Computed values

With DFT-HSE06, we obtain for a B–Mn defect pair (B_Ga–Mn_Ga) in wurtzite GaN (charge 0, spin 2, about C1 symmetry, nucleus: Ga with 4 N at 1.94 to 1.96 Å, 3.24 Å from the atom with the most spin) an e²qQ/h for ⁶⁹Ga of 3.14 MHz, an EFG asymmetry parameter η of 0.30, a spin density integrated over the atom's Voronoi cell of 0.010 electrons, an integrated s spin density inside the atomic PAW sphere of 0.003 electrons, a spin-up minus spin-down p occupation in the atom's PAW sphere of 0.007 electrons and an atomic d spin population ρd (PAW sphere) of 0.001 electrons.
With r2SCAN+rVV10, we obtain for the band of the antisymmetric Hf-Cl stretch of Cl bonded to Hf (mixed with the motion of the slab's own bonds; one mode per cell) at the reacting site after the step HfCl3* → HfCl2* + Cl* (earlier: HfCl4 dissociates at its bond to Cl) on p(2×2) buckled-dimer reconstruction of clean Si(100) (cell covering 1.2 square nanometres) (remark: the product may have lower forms; less sure, as it couples to atoms that were held) a proportion of the band due to the named motion of 51 %.
Calculations on adsorbed SiH3N(CH3)2 on the Si-terminated tetragonal-phase MoSi2(112) slab with a preadsorbed (CH3)3CN coverage of 2.4 nm⁻² (1.65 nm² of surface per periodic cell) with rev-vdW-DF2 yield a total net Bader charge summed over the adsorbate atoms of 0.00 e, a work function shift upon adsorption of 0.08 eV and a top harmonic vibrational frequency of the adsorbed species of 3010 1/cm.
With HSE06 on r2SCAN geometries, we obtain for an O atom (bonded to 3 Ga at 1.86 to 1.96 Å) (the highest in coupling of 3 such) in amorphous gallium zinc oxide with an atomic Ga:Zn ratio of 5:1 (quenched structure 8, no defects) (remark: such values missed their lab check; a learned potential made the glass) a ¹⁷O quadrupole coupling C_Q (eQV_zz/h) of 6.82 MHz.